At the r2SCAN+rVV10 level, the reaction butanal → butanal* (bound by its C and its O) on amorphous MoO3 with 4.1 OH per nm² (a model of molybdenum's native oxide) (1.46 nm² cell) (remark: one patch of a glass that a learned potential made) shows a C–O separation at the saddle point for the bond that forms of 2.05 Å, an O–Mo separation at the saddle point for the bond that forms of 2.06 Å and a lower bound on the saddle-point imaginary frequency of 224 cm^-1.